DFT-r2SCAN gives Hf₂Al₃ (space group Fdd2) a density of states N(E) averaged over approximately EF ± 0.4 eV of 0.473 states/eV per atom. PBEsol+SOC predicts that Fe₂In (space group P3̄m1) has a density of states N(E) averaged over approximately EF ± 0.4 eV of 0.566 states/eV per atom, a maximum spin magnetic moment on a single atom of 2.357 Bohr magnetons and a largest magnitude of the atomic orbital moment μL of 0.059 Bohr magnetons. DFT-r2SCAN gives Rh3Sn (space group Pm-3m) a density of states N(E) averaged over approximately EF ± 0.4 eV of 1.000 states/eV per atom. HISS gives MnFeIr₄Co₂ (space group Pmmm) (superlattice period 1 + 1) a density of states N(E) averaged over approximately EF ± 0.4 eV of 0.512 states/eV per atom, a spin polarization ratio near the Fermi energy of 23.87 % and a maximum spin magnetic moment on a single atom of 3.799 Bohr magnetons. TASK gives Ba₄ZnCd (space group P4/nmm) (superlattice period 2 + 2) a density of states N(E) averaged over approximately EF ± 0.4 eV of 0.829 states/eV per atom. DFT (LDA) gives Pt₄CuAuIn₂ (space group P4/nmm) (superlattice period 2 + 2) a density of states N(E) averaged over approximately EF ± 0.4 eV of 0.310 states/eV per atom. DFT-PBEsol predicts that AlGaTe₂ (space group P4/nmm) (superlattice period 4 + 4) has a density of states N(E) averaged over approximately EF ± 0.4 eV of 0.417 states/eV per atom. DFT-r2SCAN predicts that MoPtPd (space group Imm2) has a density of states N(E) averaged over approximately EF ± 0.4 eV of 0.608 states/eV per atom. AM05 predicts that YLu (space group P6̄m2) (superlattice period 1 + 1) has a density of states N(E) averaged over approximately EF ± 0.4 eV of 1.632 states/eV per atom. LAK gives ZrTaV₂GeSi (space group P4mm) (superlattice period 1 + 1) a density of states N(E) averaged over approximately EF ± 0.4 eV of 0.415 states/eV per atom. DFT-PBEsol predicts that Mo₃Mg (space group Pm3̄n) has a density of states N(E) averaged over approximately EF ± 0.4 eV of 0.818 states/eV per atom. DFT-r2SCAN predicts that Cs₂Cd₂SbBi (space group P4mm) (remark: doubtful: the k-mesh, or the interpolation on it, may be too coarse) has a density of states N(E) averaged over approximately EF ± 0.4 eV of 0.120 states/eV per atom. WC predicts that Sc₃TiNiPt (space group P4/mmm) (superlattice period 1 + 1) has a density of states N(E) averaged over approximately EF ± 0.4 eV of 0.980 states/eV per atom and a maximum spin magnetic moment on a single atom of 0.001 Bohr magnetons. TPSS predicts that Ta₃Nb₃Pt₂ (space group R32) (superlattice period 1 + 1) has a density of states N(E) averaged over approximately EF ± 0.4 eV of 1.024 states/eV per atom. HSE12s gives YSiGe (space group P6/mmm) (superlattice period 1 + 1) a density of states N(E) averaged over approximately EF ± 0.4 eV of 0.416 states/eV per atom. DFT-r2SCAN gives Ti₄Ga₂GeC (space group P3̄m1) (superlattice period 1 + 1) a density of states N(E) averaged over approximately EF ± 0.4 eV of 0.614 states/eV per atom. SCAN predicts that MgCo2Zn3Si2 (space group P3m1) has a density of states N(E) averaged over approximately EF ± 0.4 eV of 0.293 states/eV per atom. DFT-r2SCAN predicts that cubic BaNbO₃ has a density of states N(E) averaged over approximately EF ± 0.4 eV of 0.252 states/eV per atom. PBEsol+SOC gives MnRuAs₄ (space group P2/m) a density of states N(E) averaged over approximately EF ± 0.4 eV of 0.446 states/eV per atom, a maximum spin magnetic moment on a single atom of 1.790 Bohr magnetons and a largest magnitude of the atomic orbital moment μL of 0.016 Bohr magnetons. DFT-PBEsol gives La₂FeRuAl₆ (space group P4/mmm) (superlattice period 1 + 1) a density of states N(E) averaged over approximately EF ± 0.4 eV of 0.354 states/eV per atom, a G_VRH of 62.41 GPa, an E_Hill of 153.6 GPa, a ν_VRH of 0.231, a longitudinal acoustic velocity (polycrystalline average) of 5.947 km/s and an aggregate shear-wave velocity VS of 3.518 km/s. DFT-PBEsol predicts that PdPtSi (space group P4/nmm) (superlattice period 1 + 1) has a density of states N(E) averaged over approximately EF ± 0.4 eV of 0.315 states/eV per atom, a G_VRH of 66.28 GPa, an E_Hill of 179.4 GPa, a ν_VRH of 0.353, a longitudinal acoustic velocity (polycrystalline average) of 4.938 km/s and an aggregate shear-wave velocity VS of 2.351 km/s. DFT (LDA) gives ZrTiSe₂S₂ (space group Cm) (superlattice period 1 + 1) a density of states N(E) averaged over approximately EF ± 0.4 eV of 0.235 states/eV per atom. DFT-r2SCAN gives TiTaNbCo (space group F4̄3m) a density of states N(E) averaged over approximately EF ± 0.4 eV of 0.974 states/eV per atom. DFT-PBEsol gives TlInSb₄ (space group P6/mmm) (superlattice period 1 + 1) a density of states N(E) averaged over approximately EF ± 0.4 eV of 0.481 states/eV per atom. DFT-PBEsol gives Sr₂CuO₃ (space group Immm) a density of states N(E) averaged over approximately EF ± 0.4 eV of 0.123 states/eV per atom. WC gives Y₆ZnCdN₂ (space group P4/mmm) (superlattice period 1 + 1) a density of states N(E) averaged over approximately EF ± 0.4 eV of 0.932 states/eV per atom. HISS gives LaYCd₆ (space group P4/mmm) (superlattice period 1 + 1) a density of states N(E) averaged over approximately EF ± 0.4 eV of 0.285 states/eV per atom. TM predicts that YZrCoNiAl (space group Pmm2) (2 + 2 superlattice) has a density of states N(E) averaged over approximately EF ± 0.4 eV of 0.953 states/eV per atom. DFT-HSE06 gives Fe3Co (space group Pmmn) (remark: doubtful: it relaxed to a cell whose proportions differ from the given one's by over 8%) a density of states N(E) averaged over approximately EF ± 0.4 eV of 0.415 states/eV per atom, a spin polarization ratio near the Fermi energy of -45.55 % and a maximum spin magnetic moment on a single atom of 3.162 Bohr magnetons. MS-B86bl predicts that LaAuCuGa₂ (space group P4/nmm) has a density of states N(E) averaged over approximately EF ± 0.4 eV of 0.519 states/eV per atom. vdW-DF-cx gives Ir₃PtCoNi (space group Pm) (superlattice period 1 + 1) a density of states N(E) averaged over approximately EF ± 0.4 eV of 1.289 states/eV per atom, a spin polarization ratio near the Fermi energy of -21.87 % and a maximum spin magnetic moment on a single atom of 1.869 Bohr magnetons. DFT (LDA) predicts that Y4CdAuZn2 (space group P2/m) (2 + 2 superlattice) has a density of states N(E) averaged over approximately EF ± 0.4 eV of 0.840 states/eV per atom.